Relaxed structures from a DFT study of N on As's site at the Ga core of the Lomer edge dislocation in GaAs (F-43m)

They can include metastable forms and reference structures, such as a clean host or a free molecule. Learned potentials proposed many of the starting structures, and made any amorphous part.

The defect in the dipole's cell (As279Ga280N, charge -2), relaxed in r2SCAN:
560
Lattice="19.9079 -20.1493 -2.0116 19.9108 20.1493 1.9971 0 0 16.0337" pbc="T T T"
Ga 19.97 -18.011 -0.017
As 22.088 -16.602 -0.026
As 18.102 -16.499 -0.009
Ga 20.456 -12.25 -0.008
Ga 24.444 -12.305 -0.011
Ga 16.544 -12.138 -0.008
Ga 12.63 -11.983 -0.005
As 26.519 -10.907 -0.013
As 18.537 -10.757 -0.008
As 22.469 -10.818 -0.007
As 10.614 -10.677 -0.004
As 14.632 -10.67 -0.006
Ga 8.576 -6.672 -0.003
Ga 12.585 -6.671 -0.005
Ga 16.502 -6.564 -0.006
Ga 20.379 -6.481 -0.007
Ga 24.396 -6.475 -0.009
Ga 28.487 -6.4 -0.01
Ga 32.561 -6.397 -0.011
As 10.581 -5.378 -0.004
As 6.712 -5.177 -0.003
As 14.494 -5.223 -0.005
As 18.358 -5.039 -0.006
As 22.326 -5.032 -0.009
As 26.369 -4.985 -0.007
As 34.672 -4.981 -0.014
As 30.522 -4.881 -0.011
Ga 12.435 -1.434 -0.004
Ga 5.535 -1.108 -0.003
Ga 1.577 -0.758 0
Ga 7.977 -0.827 -0.003
Ga 15.744 -0.82 -0.005
Ga 19.712 -0.743 -0.008
Ga 23.743 -0.701 -0.006
Ga 37.325 -0.7 -0.016
Ga 27.797 -0.631 -0.011
Ga 33.259 -0.629 -0.011
Ga 8.389 1.852 1.664
Ga 10.486 -3.949 1.904
As 8.716 -2.347 1.905
As 6.34 3.377 1.936
As 19.554 -19.405 1.991
Ga 22.28 -15.171 1.977
Ga 18.313 -15.087 1.994
As 24.381 -13.788 1.971
As 20.357 -13.678 1.99
As 16.482 -13.518 1.996
Ga 18.535 -9.363 1.996
Ga 22.47 -9.374 1.997
Ga 26.51 -9.418 1.991
Ga 10.604 -9.331 1.996
Ga 14.616 -9.325 2.001
As 8.596 -8.014 2.002
As 12.609 -8.004 2.002
As 16.575 -7.933 1.999
As 20.477 -7.906 1.998
As 24.476 -7.938 1.995
As 28.506 -7.898 1.994
Ga 14.397 -3.877 2.007
Ga 6.828 -3.825 2.034
Ga 18.167 -3.629 2.001
Ga 22.14 -3.6 1.996
Ga 26.236 -3.524 1.997
Ga 34.805 -3.519 1.99
Ga 30.523 -3.377 1.994
As 16.105 -2.212 2.008
As 20.05 -2.147 1.999
As 24.064 -2.123 1.999
As 36.971 -2.12 1.988
As 28.22 -2.017 1.994
As 32.82 -2.013 1.993
Ga 13.04 1.973 2.045
Ga 4.111 2.051 1.963
Ga 17.185 2.112 2.006
Ga 21.201 2.148 2
Ga 25.111 2.213 1.995
Ga 35.956 2.213 1.99
Ga 28.795 2.668 1.996
Ga 32.267 2.669 1.99
As 10.698 3.164 2.002
As 15.009 3.483 2.003
As 19.108 3.587 2.001
As 23.06 3.658 1.996
As 26.772 3.927 1.996
As 34.292 3.927 1.99
As 30.531 4.267 1.993
Ga 8.616 7.702 1.996
Ga 12.648 7.736 2.008
Ga 16.711 7.861 2.002
Ga 20.693 7.911 1.997
Ga 24.595 8.007 1.997
Ga 28.508 8.165 1.994
As 10.622 9.237 2.002
As 14.643 9.265 2.004
As 18.679 9.339 1.998
As 22.608 9.398 1.997
As 26.503 9.471 1.995
Ga 24.639 13.606 1.995
Ga 16.741 13.682 1.999
Ga 20.742 13.651 1.997
As 18.802 15.114 1.999
As 22.741 15.079 1.996
As 12.4 -2.541 2.085
As 4.977 -2.327 2.051
As 7.742 0.571 3.835
Ga 19.948 -18.006 3.997
As 22.046 -16.576 3.994
As 18.087 -16.492 4.002
Ga 20.458 -12.256 3.996
Ga 24.452 -12.327 3.984
Ga 16.545 -12.14 4.001
Ga 12.629 -11.981 4.002
As 26.514 -10.912 3.994
As 18.539 -10.759 3.999
As 22.476 -10.832 3.994
As 10.614 -10.671 4.003
As 14.633 -10.672 4.004
Ga 8.625 -6.668 4.004
Ga 12.546 -6.623 3.98
Ga 16.498 -6.565 4.003
Ga 20.379 -6.483 4.003
Ga 24.395 -6.477 4
Ga 28.486 -6.401 3.999
Ga 32.56 -6.397 3.998
As 10.564 -5.281 3.951
As 6.721 -5.227 4.008
As 14.494 -5.224 4.014
As 18.357 -5.041 4.006
As 22.326 -5.033 4.001
As 26.368 -4.986 4.002
As 34.672 -4.981 3.995
As 30.521 -4.882 3.998
Ga 9.331 -1.224 3.995
Ga 5.537 -0.844 3.96
Ga 15.676 -0.809 4.012
Ga 1.536 -0.75 4
Ga 19.697 -0.738 4.003
Ga 23.739 -0.7 4.003
Ga 37.316 -0.698 3.991
Ga 27.795 -0.631 3.998
Ga 33.256 -0.629 3.997
As 13.48 0.544 4.01
As 3.677 0.689 3.994
As 17.555 0.701 4.003
As 21.591 0.746 4.004
As 25.612 0.837 3.999
As 35.443 0.839 3.995
As 29.283 1.33 4.001
As 31.773 1.332 3.995
Ga 10.652 4.655 4.013
Ga 6.446 4.838 3.955
Ga 14.839 4.923 4.01
Ga 18.89 5.01 4.006
Ga 22.839 5.067 4
Ga 26.681 5.298 4
Ga 34.379 5.299 3.994
Ga 30.529 5.567 3.997
As 8.598 6.194 3.999
As 12.671 6.23 4.011
As 16.805 6.411 4.007
As 20.808 6.491 4.001
As 24.667 6.631 4.001
As 28.519 6.832 3.998
As 32.539 6.833 3.997
Ga 10.618 10.739 4.007
Ga 14.638 10.749 4.01
Ga 18.667 10.78 4.004
Ga 22.604 10.793 4
Ga 26.505 10.815 4.001
As 16.665 12.221 4.005
As 20.651 12.235 4.006
As 24.559 12.221 3.995
As 12.633 12.255 4.006
Ga 22.89 16.44 4.042
Ga 18.985 16.551 4.002
As 21.063 17.987 4
Ga 11.769 -1.16 4.052
Ga 8.159 1.883 5.935
As 19.551 -19.404 6.004
Ga 22.261 -15.158 6.003
Ga 18.303 -15.082 6.008
As 24.353 -13.763 6.002
As 20.343 -13.668 6.006
As 16.475 -13.511 6.009
Ga 18.535 -9.365 6.005
Ga 22.476 -9.388 6.005
Ga 26.507 -9.423 6.001
Ga 10.614 -9.329 6.008
Ga 14.606 -9.309 5.998
As 8.61 -8.01 6.008
As 12.601 -7.979 5.99
As 16.576 -7.932 6.008
As 20.483 -7.914 6.006
As 24.475 -7.941 6.004
As 28.504 -7.901 6.002
Ga 10.59 -4.006 6
Ga 6.827 -3.863 6.01
Ga 14.377 -3.843 6.009
Ga 18.165 -3.621 6.007
Ga 22.14 -3.598 6.004
Ga 26.237 -3.523 6.005
Ga 34.813 -3.518 5.998
Ga 30.525 -3.377 6.002
As 8.765 -2.494 6.009
As 12.423 -2.498 6.005
As 5.111 -2.211 5.998
As 16.11 -2.207 6.01
As 20.052 -2.145 6.005
As 24.065 -2.122 6.007
As 36.983 -2.119 5.996
As 28.221 -2.016 6.002
As 32.826 -2.014 6.001
Ga 13.036 1.931 6.014
Ga 4.052 2.081 6.003
Ga 17.177 2.107 6.008
Ga 21.196 2.148 6.008
Ga 25.108 2.213 6.003
Ga 35.946 2.214 6
Ga 28.792 2.668 6.005
Ga 32.262 2.67 5.999
As 10.621 3.102 5.998
As 6.238 3.452 5.998
As 14.991 3.47 6.008
As 19.1 3.584 6.008
As 23.057 3.657 6.004
As 26.769 3.927 6.004
As 34.285 3.929 5.999
As 30.527 4.269 6.002
Ga 8.606 7.697 6.006
Ga 12.64 7.723 6.016
Ga 16.708 7.861 6.012
Ga 20.692 7.911 6.006
Ga 24.595 8.006 6.006
Ga 28.511 8.167 6.002
As 10.617 9.229 6.009
As 14.636 9.259 6.014
As 18.677 9.338 6.009
As 22.609 9.397 6.004
As 26.504 9.469 6.005
Ga 20.731 13.641 6.025
Ga 24.632 13.585 6.002
Ga 16.742 13.684 6.009
As 18.804 15.117 6.008
As 22.736 15.059 6.041
Ga 19.948 -18.007 8.011
As 22.046 -16.576 8.011
As 18.087 -16.493 8.012
Ga 20.456 -12.255 8.015
Ga 24.451 -12.327 8.021
Ga 16.535 -12.127 8.011
Ga 12.632 -11.98 8.013
As 26.514 -10.912 8.008
As 18.537 -10.758 8.012
As 22.475 -10.831 8.016
As 10.619 -10.671 8.013
As 14.623 -10.652 8.012
Ga 8.626 -6.668 8.014
Ga 12.58 -6.657 8.012
Ga 16.494 -6.554 8.01
Ga 20.379 -6.481 8.007
Ga 24.395 -6.476 8.007
Ga 28.487 -6.401 8.006
Ga 32.563 -6.397 8.004
As 10.6 -5.339 8.013
As 6.718 -5.223 8.014
As 14.494 -5.212 8.011
As 18.359 -5.038 8.009
As 22.327 -5.032 8.007
As 26.369 -4.986 8.009
As 34.677 -4.98 8.002
As 30.524 -4.882 8.005
Ga 9.38 -1.221 8.013
Ga 11.816 -1.223 8.013
Ga 5.547 -0.835 8.015
Ga 15.672 -0.806 8.011
Ga 1.536 -0.743 8.017
Ga 19.695 -0.738 8.009
Ga 23.738 -0.7 8.011
Ga 37.316 -0.698 8.001
Ga 27.794 -0.631 8.006
Ga 33.256 -0.629 8.005
As 7.737 0.541 8.014
As 13.473 0.538 8.012
As 3.676 0.688 8.016
As 17.554 0.701 8.009
As 21.59 0.746 8.011
As 25.611 0.837 8.007
As 35.442 0.838 8.004
As 29.282 1.33 8.009
As 31.772 1.332 8.003
Ga 10.618 4.617 8.013
Ga 6.412 4.885 8.015
Ga 14.827 4.913 8.011
Ga 18.884 5.007 8.012
Ga 22.837 5.066 8.009
Ga 26.681 5.299 8.009
Ga 34.374 5.301 8.003
Ga 30.528 5.568 8.006
As 8.587 6.194 8.014
As 12.649 6.208 8.012
As 16.795 6.403 8.012
As 20.804 6.488 8.008
As 24.666 6.63 8.01
As 28.519 6.833 8.007
As 32.536 6.836 8.005
Ga 10.615 10.736 8.013
Ga 14.638 10.749 8.014
Ga 18.665 10.777 8.017
Ga 22.607 10.788 8.01
Ga 26.516 10.819 8.007
As 16.666 12.221 8.012
As 20.651 12.228 8.025
As 24.562 12.215 8.008
As 12.631 12.253 8.013
Ga 22.969 16.521 8.008
Ga 19.001 16.554 8.01
As 21.085 18.002 8.008
As 19.554 -19.406 10.016
Ga 22.279 -15.17 10.028
Ga 18.311 -15.084 10.016
As 24.381 -13.788 10.033
As 20.356 -13.678 10.021
As 16.48 -13.514 10.012
Ga 18.531 -9.36 10.014
Ga 22.469 -9.373 10.013
Ga 26.51 -9.418 10.011
Ga 10.613 -9.328 10.017
Ga 14.604 -9.308 10.024
As 8.61 -8.01 10.019
As 12.6 -7.978 10.034
As 16.573 -7.929 10.013
As 20.476 -7.905 10.012
As 24.476 -7.938 10.012
As 28.506 -7.898 10.009
Ga 10.59 -4.006 10.025
Ga 6.827 -3.863 10.018
Ga 14.377 -3.843 10.014
Ga 18.165 -3.621 10.013
Ga 22.14 -3.598 10.011
Ga 26.237 -3.524 10.013
Ga 34.813 -3.519 10.006
Ga 30.525 -3.377 10.009
As 8.766 -2.494 10.017
As 12.423 -2.498 10.02
As 5.111 -2.211 10.031
As 16.11 -2.207 10.012
As 20.052 -2.145 10.012
As 24.065 -2.123 10.015
As 36.983 -2.119 10.006
As 28.222 -2.016 10.01
As 32.826 -2.014 10.009
Ga 13.036 1.931 10.01
Ga 4.052 2.081 10.03
Ga 17.177 2.107 10.011
Ga 21.195 2.147 10.015
Ga 25.108 2.213 10.011
Ga 35.945 2.214 10.009
Ga 28.792 2.667 10.014
Ga 32.262 2.669 10.007
As 10.62 3.102 10.028
As 6.238 3.452 10.031
As 14.991 3.47 10.014
As 19.1 3.584 10.016
As 23.057 3.656 10.012
As 26.769 3.927 10.013
As 34.285 3.93 10.008
As 30.526 4.268 10.01
Ga 8.605 7.697 10.021
Ga 12.639 7.722 10.01
Ga 16.704 7.855 10.014
Ga 20.693 7.907 10.012
Ga 24.6 8.008 10.013
Ga 28.515 8.169 10.011
As 10.616 9.229 10.017
As 14.635 9.257 10.014
As 18.673 9.328 10.013
As 22.611 9.393 10.013
As 26.509 9.473 10.012
Ga 24.635 13.585 10.012
Ga 16.748 13.685 10.015
Ga 20.759 13.672 10.014
As 18.812 15.122 10.015
As 22.777 15.109 10.013
Ga 8.159 1.883 10.093
Ga 19.969 -18.01 12.024
As 22.088 -16.602 12.031
As 18.102 -16.497 12.02
Ga 24.444 -12.304 12.015
Ga 20.455 -12.249 12.019
Ga 16.544 -12.138 12.017
Ga 12.629 -11.981 12.022
As 26.518 -10.907 12.014
As 18.536 -10.756 12.018
As 22.468 -10.818 12.016
As 10.614 -10.671 12.022
As 14.632 -10.671 12.018
Ga 8.625 -6.668 12.023
Ga 12.545 -6.622 12.044
Ga 16.497 -6.564 12.019
Ga 20.377 -6.479 12.017
Ga 24.395 -6.475 12.015
Ga 28.487 -6.4 12.014
Ga 32.561 -6.397 12.012
As 6.721 -5.226 12.02
As 14.493 -5.223 12.01
As 18.356 -5.039 12.016
As 22.326 -5.032 12.015
As 26.369 -4.985 12.018
As 34.673 -4.981 12.01
As 30.523 -4.881 12.014
Ga 9.331 -1.223 12.031
Ga 11.769 -1.16 11.973
Ga 1.536 -0.751 12.034
Ga 15.676 -0.809 12.01
Ga 19.697 -0.739 12.016
Ga 23.739 -0.701 12.019
Ga 37.316 -0.698 12.011
Ga 27.795 -0.631 12.014
Ga 33.256 -0.629 12.014
As 13.48 0.544 12.014
As 3.677 0.688 12.038
As 17.555 0.701 12.016
As 21.591 0.745 12.019
As 25.612 0.836 12.015
As 35.443 0.839 12.014
As 29.283 1.33 12.018
As 31.773 1.332 12.011
Ga 10.651 4.654 12.013
Ga 14.838 4.921 12.013
Ga 18.89 5.009 12.019
Ga 22.84 5.066 12.016
Ga 26.683 5.299 12.017
Ga 34.378 5.301 12.012
Ga 30.53 5.568 12.014
As 8.598 6.194 12.028
As 12.67 6.229 12.015
As 16.803 6.408 12.02
As 20.808 6.49 12.017
As 24.669 6.63 12.017
As 28.521 6.833 12.015
As 32.539 6.835 12.014
Ga 10.618 10.739 12.019
Ga 14.639 10.748 12.017
Ga 18.665 10.775 12.01
Ga 22.607 10.788 12.017
Ga 26.516 10.819 12.017
As 16.666 12.221 12.017
As 20.651 12.227 12.003
As 24.562 12.215 12.017
As 12.633 12.255 12.02
Ga 22.969 16.521 12.018
Ga 19.001 16.553 12.021
As 21.085 18.001 12.02
As 10.563 -5.28 12.075
Ga 5.537 -0.844 12.069
Ga 6.445 4.838 12.073
As 7.742 0.571 12.192
As 12.4 -2.541 13.941
As 19.578 -19.422 14.02
Ga 22.273 -15.157 14.019
Ga 18.311 -15.085 14.023
As 20.35 -13.671 14.022
As 24.356 -13.749 14.019
As 16.48 -13.516 14.022
Ga 18.535 -9.362 14.022
Ga 22.471 -9.372 14.022
Ga 26.51 -9.417 14.018
Ga 10.604 -9.331 14.029
Ga 14.617 -9.325 14.022
As 8.596 -8.014 14.026
As 12.609 -8.004 14.022
As 16.575 -7.933 14.023
As 20.477 -7.905 14.022
As 24.477 -7.937 14.02
As 28.507 -7.897 14.019
Ga 14.397 -3.877 14.016
Ga 6.828 -3.824 13.994
Ga 18.166 -3.628 14.021
Ga 22.14 -3.599 14.02
Ga 26.236 -3.524 14.022
Ga 34.805 -3.519 14.015
Ga 30.523 -3.377 14.018
As 4.977 -2.327 13.978
As 16.105 -2.211 14.016
As 20.05 -2.147 14.02
As 24.065 -2.123 14.023
As 36.971 -2.121 14.014
As 28.22 -2.017 14.018
As 32.821 -2.013 14.018
Ga 13.039 1.973 13.979
Ga 17.185 2.111 14.014
Ga 21.201 2.147 14.023
Ga 25.111 2.212 14.019
Ga 35.956 2.213 14.018
Ga 28.795 2.668 14.022
Ga 32.267 2.669 14.014
As 10.698 3.164 14.025
As 15.009 3.482 14.02
As 19.108 3.586 14.024
As 23.061 3.657 14.02
As 26.772 3.927 14.021
As 34.292 3.927 14.016
As 30.531 4.268 14.018
Ga 8.616 7.702 14.031
Ga 12.648 7.736 14.017
Ga 16.711 7.861 14.023
Ga 20.694 7.911 14.021
Ga 24.595 8.006 14.02
Ga 28.511 8.167 14.019
As 10.622 9.236 14.024
As 14.643 9.264 14.023
As 18.679 9.338 14.019
As 22.61 9.397 14.023
As 26.504 9.469 14.019
Ga 20.731 13.64 14.003
Ga 24.632 13.585 14.022
Ga 16.741 13.683 14.022
As 18.803 15.116 14.022
As 22.735 15.058 13.984
Ga 10.486 -3.948 14.122
As 8.716 -2.346 14.122
Ga 4.111 2.051 14.069
As 6.34 3.377 14.093
Ga 8.389 1.853 14.363
As 3.772 0.587 16.033
As 13.536 0.643 16.029
As 17.583 0.717 16.027
As 21.599 0.747 16.028
As 25.615 0.837 16.024
As 35.45 0.837 16.021
N 8.578 0.982 16.03
As 29.285 1.33 16.026
As 31.776 1.333 16.02
Ga 10.694 4.676 16.03
Ga 6.408 4.894 16.031
Ga 14.845 4.924 16.028
Ga 18.893 5.009 16.029
Ga 22.841 5.066 16.025
Ga 26.681 5.298 16.025
Ga 34.378 5.299 16.02
Ga 30.529 5.567 16.023
As 8.604 6.197 16.03
As 12.689 6.251 16.029
As 16.809 6.411 16.029
As 20.81 6.491 16.026
As 24.668 6.631 16.026
As 28.519 6.832 16.023
As 32.538 6.833 16.022
Ga 10.621 10.741 16.03
Ga 14.639 10.749 16.03
Ga 18.667 10.78 16.025
Ga 22.605 10.794 16.027
Ga 26.505 10.815 16.022
As 16.666 12.221 16.027
As 20.651 12.235 16.022
As 24.559 12.222 16.03
As 12.634 12.256 16.03
Ga 22.89 16.439 15.983
Ga 18.984 16.55 16.029
As 21.063 17.986 16.028
